Computed values

- amorphous InZnO_x (In/Zn = 5/1), In atom (bonded to 5 O; to 6 O without the defect; 3.75 Å from the defect) at an O vacancy holding two H (charge +2; as one H on metal and a hydroxyl; the missing O was bonded to 2 In and 1 Zn; nearest metals Zn at 1.9 Å, In at 2.3 Å, In at 2.5 Å, Zn at 2.7 Å and In at 3.4 Å): r²SCAN (remark: not checked against measurements; a learned potential made the glass; without the cell's charged background, about 0.2 eV higher per unit of positive charge; with the core hole its sign may differ) initial-state ΔBE(In 1s) vs. the In mean in the defect-free film -0.05 eV, initial-state contribution to the In 1s binding energy shift, referenced to the same atom with no defect present 0.12 eV
- amorphous InGaO_x (In/Ga = 2/1), In atom (bonded to 6 O; 3.78 Å from the defect) at an O vacancy (charge 0; the missing O was bonded to 1 In and 2 Ga; nearest metals Ga at 1.7 Å, Ga at 2.0 Å, In at 2.4 Å, In at 2.9 Å and Ga at 3.7 Å): r²SCAN (remark: not checked against measurements; a learned potential made the glass; it may ionize in a larger cell; with the core hole its sign may differ) initial-state ΔBE(In 1s) vs. the In mean in the defect-free film 0.64 eV, initial-state contribution to the In 1s binding energy shift, referenced to the same atom with no defect present 0.05 eV
- amorphous indium gallium zinc oxide with an atomic ratio of In:Ga:Zn = 4:1:1, In atom (neighbours O at 2.12, 2.15, 2.18, 2.21 and 2.22 Å; H at 1.80 Å; nearest metal In at 3.00 Å; 1.8 Å from the defect) at an O vacancy with one H 4.0 Å away (charge -1; as H on metal; the missing O was bonded to 4 In; the metals nearest to the vacant site are In at 1.7 Å, In at 1.9 Å, In at 2.0 Å, Zn at 3.7 Å and Ga at 3.8 Å): r²SCAN (remark: not checked against measurements; a learned potential made the glass; metals trap two of the electrons, and in HSE06 such forms are almost never as stable as charge +1; without the cell's charged background, about 0.2 eV higher per unit of positive charge; with the core hole its sign may differ) initial-state ΔBE(In 1s) vs. the In mean in the defect-free film -0.07 eV, initial-state contribution to the In 1s binding energy shift, referenced to the same atom with no defect present 0.08 eV
- amorphous In-Ga-Zn oxide (In:Ga:Zn = 2:3:1), In atom (neighbours O at 2.04, 2.09, 2.17, 2.21 and 2.27 Å; nearest metal Ga at 3.09 Å), defect-free, quenched sample 6: r²SCAN (remark: not checked against measurements; a learned potential made the glass) initial-state ΔBE(In 1s) vs. the In mean in the defect-free film -0.01 eV
- amorphous indium gallium zinc oxide with an atomic ratio of In:Ga:Zn = 1:1:2, In atom (bonded to 5 O; 2.39 Å from the defect) at interstitial H (charge -1; as a hydroxyl; nearest metals Zn at 2.2 Å, In at 2.4 Å, Zn at 2.4 Å, Zn at 2.7 Å and Zn at 3.0 Å): r²SCAN (remark: not checked against measurements; a learned potential made the glass; it may ionize in a larger cell; metals trap two of the electrons, and in HSE06 such forms are almost never as stable as charge +1; without the cell's charged background, about 0.2 eV higher per unit of positive charge; with the core hole its sign may differ) initial-state ΔBE(In 1s) vs. the In mean in the defect-free film 0.00 eV, initial-state contribution to the In 1s binding energy shift, referenced to the same atom with no defect present 0.09 eV
- amorphous indium gallium zinc oxide with an atomic ratio of In:Ga:Zn = 3:1:2, In atom (bonded to 5 O and 1 H; to 6 O without the defect; 2.00 Å from the defect) at an O vacancy with one H 4.4 Å away (charge -1; as H on metal; the missing O was bonded to 3 In; the metals nearest to the vacant site are In at 1.5 Å, In at 2.2 Å, Ga at 2.5 Å, In at 2.7 Å and In at 3.5 Å): r²SCAN (remark: not checked against measurements; a learned potential made the glass; it may ionize in a larger cell; metals trap two of the electrons, and in HSE06 such forms are almost never as stable as charge +1; includes a lasting rearrangement of the glass; without the cell's charged background, about 0.2 eV higher per unit of positive charge; with the core hole its sign may differ) initial-state ΔBE(In 1s) vs. the In mean in the defect-free film -0.19 eV, initial-state contribution to the In 1s binding energy shift, referenced to the same atom with no defect present 0.47 eV
- amorphous InZnO_x (In/Zn = 2/1), In atom (bonded to 5 O; 3.70 Å from the defect) at interstitial H (charge -1; as H on metal; nearest metals In at 1.8 Å, In at 2.0 Å, Zn at 2.9 Å, Zn at 3.1 Å and In at 3.4 Å): r²SCAN (remark: not checked against measurements; a learned potential made the glass; usually not the lowest form at this charge; without the cell's charged background, about 0.2 eV higher per unit of positive charge; with the core hole its sign may differ) initial-state ΔBE(In 1s) vs. the In mean in the defect-free film 0.15 eV, initial-state contribution to the In 1s binding energy shift, referenced to the same atom with no defect present -0.02 eV
- amorphous In-Ga-Zn oxide (In:Ga:Zn = 1:4:1), In atom (bonded to 6 O; 3.59 Å from the defect) at interstitial H (charge -1; as a hydroxyl; nearest metals Ga at 2.5 Å, In at 2.7 Å, In at 2.8 Å, In at 3.2 Å and Ga at 3.2 Å): r²SCAN (remark: not checked against measurements; a learned potential made the glass; metals trap two of the electrons, and in HSE06 such forms are almost never as stable as charge +1; without the cell's charged background, about 0.2 eV higher per unit of positive charge; with the core hole its sign may differ) initial-state ΔBE(In 1s) vs. the In mean in the defect-free film -0.13 eV, initial-state contribution to the In 1s binding energy shift, referenced to the same atom with no defect present -0.03 eV
- InGaZnO4 quenched into the amorphous state at 3 K ps⁻¹, In atom (bonded to 6 O; 3.06 Å from the defect) at interstitial H (charge +1; as a hydroxyl; nearest metals Ga at 2.4 Å, Zn at 2.5 Å, In at 2.6 Å, In at 3.1 Å and Zn at 3.1 Å): r²SCAN (remark: not checked against measurements; a learned potential made the glass; without the cell's charged background, about 0.2 eV higher per unit of positive charge; with the core hole its sign may differ) initial-state ΔBE(In 1s) vs. the In mean in the defect-free film -0.08 eV, initial-state contribution to the In 1s binding energy shift, referenced to the same atom with no defect present 0.20 eV
- amorphous In-Ga-Zn oxide (In:Ga:Zn = 3:2:1), In atom (bonded to 6 O; 3.56 Å from the defect) at interstitial H (charge +1; as a hydroxyl; nearest metals In at 2.4 Å, In at 2.6 Å, Ga at 3.0 Å, In at 3.1 Å and In at 3.3 Å): r²SCAN (remark: not checked against measurements; a learned potential made the glass; without the cell's charged background, about 0.2 eV higher per unit of positive charge; with the core hole its sign may differ) initial-state ΔBE(In 1s) vs. the In mean in the defect-free film -0.58 eV, initial-state contribution to the In 1s binding energy shift, referenced to the same atom with no defect present 0.04 eV
- amorphous In-Ga-Zn oxide (In:Ga:Zn = 2:1:3), In atom (bonded to 6 O; 3.96 Å from the defect) at an O vacancy (charge 0; the missing O was bonded to 2 In and 2 Zn; nearest metals In at 1.6 Å, Zn at 1.8 Å, In at 2.3 Å, Zn at 2.5 Å and Zn at 3.4 Å): r²SCAN (remark: not checked against measurements; a learned potential made the glass; with the core hole its sign may differ) initial-state ΔBE(In 1s) vs. the In mean in the defect-free film -0.11 eV, initial-state contribution to the In 1s binding energy shift, referenced to the same atom with no defect present -0.03 eV
- amorphous indium gallium zinc oxide with an atomic ratio of In:Ga:Zn = 1:1:4, In atom (bonded to 5 O; to 4 O without the defect; 3.39 Å from the defect) at an O vacancy (charge +2; the missing O was bonded to 1 In and 2 Zn; nearest metals Zn at 1.9 Å, Zn at 2.2 Å, Zn at 2.6 Å, In at 3.0 Å and In at 3.4 Å): r²SCAN (remark: not checked against measurements; a learned potential made the glass; without the cell's charged background, about 0.2 eV higher per unit of positive charge; with the core hole its sign may differ) initial-state ΔBE(In 1s) vs. the In mean in the defect-free film -0.15 eV, initial-state contribution to the In 1s binding energy shift, referenced to the same atom with no defect present -0.20 eV
- amorphous In-Ga oxide (In:Ga = 3:1), In atom (bonded to 6 O; 3.92 Å from the defect) at an O vacancy (charge +2; the missing O was bonded to 2 In and 1 Ga; nearest metals Ga at 2.3 Å, In at 2.5 Å, In at 2.5 Å, Ga at 2.6 Å and In at 2.9 Å): r²SCAN (remark: not checked against measurements; a learned potential made the glass; without the cell's charged background, about 0.2 eV higher per unit of positive charge; with the core hole its sign may differ) initial-state ΔBE(In 1s) vs. the In mean in the defect-free film -0.48 eV, initial-state contribution to the In 1s binding energy shift, referenced to the same atom with no defect present 0.17 eV
- amorphous In-Ga-Zn oxide (In:Ga:Zn = 1:2:1), In atom (bonded to 6 O; 2.58 Å from the defect) at interstitial H (charge +1; as a hydroxyl; nearest metals Zn at 2.4 Å, Ga at 2.4 Å, In at 2.6 Å, In at 2.6 Å and In at 2.7 Å): r²SCAN (remark: not checked against measurements; a learned potential made the glass; without the cell's charged background, about 0.2 eV higher per unit of positive charge; with the core hole its sign may differ) initial-state ΔBE(In 1s) vs. the In mean in the defect-free film -0.28 eV, initial-state contribution to the In 1s binding energy shift, referenced to the same atom with no defect present 0.00 eV
- amorphous InZnO_x (In/Zn = 1/2), In atom (bonded to 5 O; 2.98 Å from the defect) at interstitial H (charge +1; as a hydroxyl; nearest metals Zn at 2.5 Å, In at 2.6 Å, Zn at 2.6 Å, Zn at 2.6 Å and In at 3.0 Å): r²SCAN (remark: not checked against measurements; a learned potential made the glass; includes a lasting rearrangement of the glass; without the cell's charged background, about 0.2 eV higher per unit of positive charge; with the core hole its sign may differ) initial-state ΔBE(In 1s) vs. the In mean in the defect-free film 0.45 eV, initial-state contribution to the In 1s binding energy shift, referenced to the same atom with no defect present -0.08 eV
- amorphous InGaO_x (In/Ga = 1/1), In atom (bonded to 5 O; 3.58 Å from the defect) at interstitial H (charge +1; as a hydroxyl; nearest metals Ga at 2.5 Å, In at 2.7 Å, In at 2.7 Å, Ga at 2.8 Å and In at 3.1 Å): r²SCAN (remark: not checked against measurements; a learned potential made the glass; without the cell's charged background, about 0.2 eV higher per unit of positive charge; with the core hole its sign may differ) initial-state ΔBE(In 1s) vs. the In mean in the defect-free film 0.25 eV, initial-state contribution to the In 1s binding energy shift, referenced to the same atom with no defect present -0.01 eV
- amorphous indium gallium zinc oxide with an atomic ratio of In:Ga:Zn = 3:1:1, In atom (bonded to 6 O; 2.91 Å from the defect) (the lower in shift of 2 such) at interstitial H (charge +1; as a hydroxyl; nearest metals Ga at 2.4 Å, In at 2.6 Å, Ga at 2.6 Å, In at 2.9 Å and In at 2.9 Å): r²SCAN (remark: not checked against measurements; a learned potential made the glass; without the cell's charged background, about 0.2 eV higher per unit of positive charge; with the core hole its sign may differ) initial-state ΔBE(In 1s) vs. the In mean in the defect-free film -0.05 eV, initial-state contribution to the In 1s binding energy shift, referenced to the same atom with no defect present 0.16 eV
- amorphous In-Ga-Zn oxide (In:Ga:Zn = 2:1:1), In atom (bonded to 6 O; 3.36 Å from the defect) at an O vacancy holding one H (charge -1; as H on metal; the missing O was bonded to 2 In and 1 Ga; nearest metals In at 2.0 Å, In at 2.1 Å, Ga at 2.1 Å, Zn at 2.7 Å and Zn at 3.2 Å): r²SCAN (remark: not checked against measurements; a learned potential made the glass; it may ionize in a larger cell; metals trap two of the electrons, and in HSE06 such forms are almost never as stable as charge +1; without the cell's charged background, about 0.2 eV higher per unit of positive charge; with the core hole its sign may differ) initial-state ΔBE(In 1s) vs. the In mean in the defect-free film 0.28 eV, initial-state contribution to the In 1s binding energy shift, referenced to the same atom with no defect present 0.09 eV
- amorphous In-Ga oxide (In:Ga = 1:2), In atom (bonded to 6 O; 3.57 Å from the defect) at interstitial H (charge -1; as H on metal; nearest metals Ga at 1.6 Å, In at 1.9 Å, Ga at 2.9 Å, Ga at 3.3 Å and In at 3.6 Å): r²SCAN (remark: not checked against measurements; a learned potential made the glass; usually not the lowest form at this charge; without the cell's charged background, about 0.2 eV higher per unit of positive charge; with the core hole its sign may differ) initial-state ΔBE(In 1s) vs. the In mean in the defect-free film -0.48 eV, initial-state contribution to the In 1s binding energy shift, referenced to the same atom with no defect present -0.09 eV
- amorphous In-Ga-Zn oxide (In:Ga:Zn = 5:1:6), In atom (bonded to 5 O; 3.91 Å from the defect) at an O vacancy holding one H (charge -1; as H on metal; the missing O was bonded to 2 In and 2 Zn; nearest metals Zn at 2.0 Å, In at 2.0 Å, Zn at 2.2 Å, In at 2.4 Å and Zn at 3.1 Å): r²SCAN (remark: not checked against measurements; a learned potential made the glass; it may ionize in a larger cell; metals trap two of the electrons, and in HSE06 such forms are almost never as stable as charge +1; without the cell's charged background, about 0.2 eV higher per unit of positive charge; with the core hole its sign may differ) initial-state ΔBE(In 1s) vs. the In mean in the defect-free film 0.10 eV, initial-state contribution to the In 1s binding energy shift, referenced to the same atom with no defect present -0.01 eV
- amorphous In-Ga-Zn oxide (In:Ga:Zn = 2:1:2), In atom (bonded to 6 O; 3.72 Å from the defect) at an O vacancy holding one H (charge -1; as H on metal; the missing O was bonded to 2 In and 1 Ga; nearest metals Ga at 1.6 Å, In at 1.6 Å, In at 2.8 Å, Ga at 3.2 Å and Zn at 3.5 Å): r²SCAN (remark: not checked against measurements; a learned potential made the glass; it may ionize in a larger cell; metals trap two of the electrons, and in HSE06 such forms are almost never as stable as charge +1; without the cell's charged background, about 0.2 eV higher per unit of positive charge; with the core hole its sign may differ) initial-state ΔBE(In 1s) vs. the In mean in the defect-free film 0.04 eV, initial-state contribution to the In 1s binding energy shift, referenced to the same atom with no defect present 0.20 eV
- amorphous indium gallium zinc oxide with an atomic ratio of In:Ga:Zn = 10:1:1, In atom (neighbours O at 2.08, 2.10, 2.17, 2.18, 2.26 and 2.27 Å; nearest metal Zn at 3.01 Å; 2.6 Å from the defect) at interstitial H (charge +1; as a hydroxyl; nearest metals In at 2.6 Å, In at 2.6 Å, Zn at 2.7 Å, In at 2.8 Å and In at 3.3 Å): r²SCAN (remark: not checked against measurements; a learned potential made the glass; without the cell's charged background, about 0.2 eV higher per unit of positive charge; with the core hole its sign may differ) initial-state ΔBE(In 1s) vs. the In mean in the defect-free film -0.31 eV, initial-state contribution to the In 1s binding energy shift, referenced to the same atom with no defect present -0.36 eV
- amorphous indium gallium zinc oxide with an atomic ratio of In:Ga:Zn = 1:3:2, In atom (bonded to 6 O; 3.16 Å from the defect) at interstitial H (charge -1; as H on metal; nearest metals Ga at 1.6 Å, Zn at 1.8 Å, Ga at 3.1 Å, In at 3.2 Å and Ga at 3.3 Å): r²SCAN (remark: not checked against measurements; a learned potential made the glass; usually not the lowest form at this charge; without the cell's charged background, about 0.2 eV higher per unit of positive charge; with the core hole its sign may differ) initial-state ΔBE(In 1s) vs. the In mean in the defect-free film 0.20 eV, initial-state contribution to the In 1s binding energy shift, referenced to the same atom with no defect present 0.15 eV
- glassy In2O3, In atom (neighbours O at 2.04, 2.07, 2.19, 2.19 and 2.30 Å; nearest metal In at 3.01 Å; 3.29 Å from the defect) at an O vacancy (charge +2; the missing O was bonded to 3 In; nearest metals In at 2.3 Å, In at 2.4 Å, In at 3.3 Å, In at 3.4 Å and In at 4.0 Å): r²SCAN (remark: not checked against measurements; a learned potential made the glass; includes a lasting rearrangement of the glass; without the cell's charged background, about 0.2 eV higher per unit of positive charge; with the core hole its sign may differ) initial-state ΔBE(In 1s) vs. the In mean in the defect-free film 0.36 eV, initial-state contribution to the In 1s binding energy shift, referenced to the same atom with no defect present 0.30 eV